| formula | system | theory | remark | result |
|---|---|---|---|---|
| indium zinc oxide (amorphous, 1 In per 5 Zn) | Zn atom (bonded to 4 O; 3.15 Å from the defect) at interstitial H (charge -1; as H on metal; nearest metals Zn at 1.6 Å, In at 1.9 Å, Zn at 2.2 Å, Zn at 3.1 Å and In at 3.2 Å) | r²SCAN | such values missed their lab check; a learned potential made the glass; usually not the lowest form at this charge; includes a lasting rearrangement of the glass | quadrupole coupling C_Q of ⁶⁷Zn -11.6 MHz; field-gradient asymmetry η 0.51 |
| indium zinc oxide (amorphous, 1 In per 2 Zn) | Zn atom (bonded to 5 O; 2.45 Å from the defect) at interstitial H (charge +1; as a hydroxyl; nearest metals Zn at 2.5 Å, Zn at 2.6 Å, Zn at 2.6 Å, Zn at 2.7 Å and Zn at 2.9 Å) | LAK on r²SCAN geometries | such values missed their lab check; a learned potential made the glass | quadrupole coupling C_Q of ⁶⁷Zn -23.6 MHz |
| gallium zinc oxide (amorphous, 1 Ga per 2 Zn) | Zn atom (bonded to 4 O; 3.53 Å from the defect) at an O vacancy (charge +2; the missing O was bonded to 1 Ga and 2 Zn; nearest metals Zn at 1.7 Å, Ga at 2.6 Å, Zn at 3.1 Å, Zn at 3.2 Å and Ga at 3.3 Å) | r²SCAN | such values missed their lab check; a learned potential made the glass | quadrupole coupling C_Q of ⁶⁷Zn 26.8 MHz; field-gradient asymmetry η 0.34 |
| indium zinc oxide (amorphous, 1 In per 3 Zn) | Zn atom (bonded to 4 O; 3.94 Å from the defect) at an O vacancy (charge 0; the missing O was bonded to 4 Zn; nearest metals Zn at 1.2 Å, Zn at 1.5 Å, Zn at 2.6 Å, Zn at 3.0 Å and Zn at 3.0 Å) | r²SCAN | such values missed their lab check; a learned potential made the glass; it may ionize in a larger cell; includes a lasting rearrangement of the glass | quadrupole coupling C_Q of ⁶⁷Zn -12.6 MHz; field-gradient asymmetry η 0.17 |
| gallium zinc oxide (amorphous, 1 Ga per 5 Zn) | Zn atom (bonded to 4 O; 3.92 Å from the defect) at interstitial H (charge -1; as H on metal; nearest metals Zn at 1.6 Å, Zn at 1.7 Å, Zn at 3.1 Å, Zn at 3.5 Å and Ga at 3.5 Å) | HSE06 on r²SCAN geometries | such values missed their lab check; a learned potential made the glass; usually not the lowest form at this charge; includes a lasting rearrangement of the glass | quadrupole coupling C_Q of ⁶⁷Zn -33.7 MHz |
| amorphous In-Ga-Zn oxide (In:Ga:Zn = 2:1:3) | Zn atom (bonded to 4 O at 1.90 to 1.98 Å), defect-free, quenched sample 7 | HSE06 on r²SCAN geometries | such values missed their lab check; a learned potential made the glass | quadrupole coupling C_Q of ⁶⁷Zn 12.0 MHz |
| gallium zinc oxide (amorphous, 1 Ga per 1 Zn) | Zn atom (bonded to 4 O; 3.62 Å from the defect) at an O vacancy holding one H (charge +1; as H on metal; the missing O was bonded to 2 Ga and 1 Zn; nearest metals Zn at 1.9 Å, Ga at 2.0 Å, Ga at 3.1 Å, Zn at 3.3 Å and Zn at 3.5 Å) | HSE06 on r²SCAN geometries | such values missed their lab check; a learned potential made the glass | quadrupole coupling C_Q of ⁶⁷Zn -15.0 MHz |
| amorphous In-Ga-Zn oxide (In:Ga:Zn = 1:3:6) | Zn atom (bonded to 5 O; 3.38 Å from the defect) at an O vacancy (charge +2; the missing O was bonded to 2 Ga and 1 Zn; nearest metals Ga at 2.0 Å, Zn at 2.5 Å, Zn at 3.1 Å, Ga at 3.2 Å and Zn at 3.4 Å) | HSE06 on r²SCAN geometries | such values missed their lab check; a learned potential made the glass; includes a lasting rearrangement of the glass | quadrupole coupling C_Q of ⁶⁷Zn -17.4 MHz |